Computed values

AgTeS2 (Pmn21)
functional: PBEsol
mean atomic volume: 23.1 Å^3/atom

Al₄NAs₃ (Amm2)
functional: PBEsol
mean atomic volume: 19.1 Å^3/atom